Compound, Space group, Method, Remark, Energy relative to the composition-weighted average of SnGe2SeTe2 and SnGe2SeS2 in their P3m1 forms [meV/atom]
monoclinic Sn2Ge4Se2TeS3, Cm, HSE06, doubtful: it relaxed to a cell whose proportions differ from the given one's by over 8%, 15.71